Computed values

* SrSiTeO6 [P312]: r2SCAN largest electro-optic tensor element rij 1.38 pm/V, largest product of the cubed refractive index and the Pockels coefficient 8.24 pm/V, largest n³r divided by the dielectric constant along the field 0.85 pm/V
* GaAlSe3 [Cmc2_1]: r²SCAN and r²SCAN+rVV10 largest electro-optic tensor element rij 1.60 pm/V, largest product of the cubed refractive index and the Pockels coefficient 34.5 pm/V, largest n³r divided by the dielectric constant along the field 2.52 pm/V
* CuAlGeS4 [I-4]: r2SCAN largest electro-optic tensor element rij 2.42 pm/V, largest product of the cubed refractive index and the Pockels coefficient 40.8 pm/V, largest n³r divided by the dielectric constant along the field 4.60 pm/V
* Cu2ZnSiTe3S [Cm]: r2SCAN largest electro-optic tensor element rij 7.03 pm/V, largest product of the cubed refractive index and the Pockels coefficient 230 pm/V, largest n³r divided by the dielectric constant along the field 18.9 pm/V
* kesterite Cu2ZnSiSe4: r2SCAN largest electro-optic tensor element rij 2.71 pm/V, largest product of the cubed refractive index and the Pockels coefficient 65.5 pm/V, largest n³r divided by the dielectric constant along the field 6.26 pm/V
* Al2Se3 [Cc]: r²SCAN and r²SCAN+rVV10 largest electro-optic tensor element rij 3.44 pm/V, largest product of the cubed refractive index and the Pockels coefficient 45.0 pm/V, largest n³r divided by the dielectric constant along the field 5.19 pm/V
* AgPN2 [I-42d]: r2SCAN largest electro-optic tensor element rij 1.65 pm/V, largest product of the cubed refractive index and the Pockels coefficient 21.4 pm/V, largest n³r divided by the dielectric constant along the field 1.92 pm/V
* 27R-SiC [R3m]: r2SCAN largest electro-optic tensor element rij 0.32 pm/V, largest product of the cubed refractive index and the Pockels coefficient 5.45 pm/V, largest n³r divided by the dielectric constant along the field 0.55 pm/V
* AgInGeTe4 [I-4]: r²SCAN and r²SCAN+rVV10 largest electro-optic tensor element rij 11.2 pm/V, largest product of the cubed refractive index and the Pockels coefficient 418 pm/V, largest n³r divided by the dielectric constant along the field 30.9 pm/V
* BiGeSbO6 [P312]: r2SCAN largest electro-optic tensor element rij 0.58 pm/V, largest product of the cubed refractive index and the Pockels coefficient 5.80 pm/V, largest n³r divided by the dielectric constant along the field 0.26 pm/V
* LiBa4CuO4(CO3)2 [I-42m]: r2SCAN largest electro-optic tensor element rij 3.84 pm/V, largest product of the cubed refractive index and the Pockels coefficient 26.1 pm/V, largest n³r divided by the dielectric constant along the field 1.31 pm/V
* Sr4SbPO [I4mm]: r²SCAN and r²SCAN+rVV10 largest electro-optic tensor element rij 1.70 pm/V, largest product of the cubed refractive index and the Pockels coefficient 30.3 pm/V, largest n³r divided by the dielectric constant along the field 2.18 pm/V